First-principles data

When the tantalum vanadium oxide TaVO5 (space group Pmn21) is calculated with PBE, the longest O bond length in the first coordination shell is 2.149 angstrom. We ran PBEsol on the barium titanium platinum oxide Ba4Ti2PtO10 (space group Cmce) (uniaxial [010] strain of +3%) and found that its longest O bond length in the first coordination shell is 2.034 angstrom and its strain averaged over the two transverse directions is -0.920 %. When SiO2 (space group C2) (-1% biaxial strain in the (001) plane) is calculated with PBE, the longest O bond length in the first coordination shell is 1.650 angstrom and the relative change in the (001) interplanar spacing is 0.745 %. We ran PBEsol on the potassium chromium oxide KCrO2 (space group C2/m) ((100)-plane biaxial strain: +2%) and found that its longest O bond length in the first coordination shell is 2.038 angstrom and its relative change in the (100) interplanar spacing is -1.745 %. When HfZr3O8 (space group Pmmm) (at 6 GPa) is calculated with PBE, the longest O bond length in the first coordination shell is 2.193 angstrom and the volume change is -2.335 %. When the strontium zirconium ruthenium oxide Sr2ZrRuO6 (space group C2/m) (uniaxial [001] strain of -2.4%) is calculated with PBE, the longest O bond length in the first coordination shell is 2.094 angstrom and the strain averaged over the two transverse directions is 0.825 %. We ran PBE on the tantalum niobium oxide TaNbO5 (space group Immm) (under 3 GPa pressure) and found that its longest O bond length in the first coordination shell is 2.195 angstrom and its volume change is -1.401 %. We ran PBEsol on the scandium tantalum oxide ScTaO4 (space group Pnc2) (uniaxial [001] strain of +1.6%) and found that its longest O bond length in the first coordination shell is 2.162 angstrom and its strain averaged over the two transverse directions is -0.479 %. We ran PBE on ZrSi3O8 (space group Fmm2) and found that its longest O bond length in the first coordination shell is 1.633 angstrom. We ran PBE on the hafnium tin oxide HfSnO4 (space group Cmmm) and found that its longest O bond length in the first coordination shell is 2.102 angstrom. We ran PBEsol on Cd3TeO6 (space group P21/c) ((001)-plane biaxial strain: +2%) and found that its longest O bond length in the first coordination shell is 1.965 angstrom and its relative change in the (001) interplanar spacing is -2.325 %. We ran PBE on the tantalum oxide Ta2O5 (space group Cmmm) (uniaxial [010] strain of -2%) and found that its longest O bond length in the first coordination shell is 2.184 angstrom and its strain averaged over the two transverse directions is 0.565 %. We ran PBEsol on polar orthorhombic ZrO2 ((001)-plane biaxial strain: -1%) and found that its longest O bond length in the first coordination shell is 2.235 angstrom and its relative change in the (001) interplanar spacing is 0.690 %. When ordered Hf0.25Ti0.75O2 (space group Immm) (uniaxial [010] strain of +0.75%) is calculated with PBE, the longest O bond length in the first coordination shell is 2.083 angstrom and the strain averaged over the two transverse directions is -0.101 %. We ran PBE on Ba2ZrTiO6 (space group Pmm2) (at 9 GPa) and found that its longest O bond length in the first coordination shell is 2.104 angstrom and its volume change is -5.706 %. When the bismuth gallium oxide BiGaO3 (space group C2/m) (uniaxial [001] strain of -0.8%) is calculated with PBE, the longest O bond length in the first coordination shell is 2.130 angstrom and the strain averaged over the two transverse directions is 0.200 %. When ordered Hf0.75Zr0.25O2 (space group C2/m) ((001)-plane biaxial strain: -1%) is calculated with LDA, the longest O bond length in the first coordination shell is 2.070 angstrom and the relative change in the (001) interplanar spacing is 1.311 %. When MgCdZn2O4 (space group Pmm2) (-1% biaxial strain in the (100) plane) is calculated with LDA, the longest O bond length in the first coordination shell is 2.163 angstrom and the relative change in the (100) interplanar spacing is 1.089 %. When ordered Mg0.6Zn0.4O (space group C2/m) (uniaxial [001] strain of +3%) is calculated with PBEsol, the longest O bond length in the first coordination shell is 2.153 angstrom and the strain averaged over the two transverse directions is -0.609 %. When γ-Y2Si2O7 (space group P21/c) ((001)-plane biaxial strain: -1.5%) is calculated with PBEsol, the longest O bond length in the first coordination shell is 1.643 angstrom and the relative change in the (001) interplanar spacing is 1.557 %. When the hafnium niobium vanadium oxide HfNb2VO8 (space group Cmmm) (uniaxial [001] strain of +1.6%) is calculated with PBEsol, the longest O bond length in the first coordination shell is 2.075 angstrom and the strain averaged over the two transverse directions is -0.520 %. When MnSiCO (space group Cm) ((001)-plane biaxial strain: +0.75%) is calculated with PBE, the longest O bond length in the first coordination shell is 1.765 angstrom and the relative change in the (001) interplanar spacing is -0.351 %. When TiSi2O6 (space group C2) (at 5 GPa) is calculated with PBE, the longest O bond length in the first coordination shell is 1.810 angstrom and the volume change is -15.40 %. We ran PBE on clinopyroxene MgGeO3 (uniaxial [001] strain of +1.5%) and found that its longest O bond length in the first coordination shell is 1.841 angstrom and its strain averaged over the two transverse directions is -0.341 %.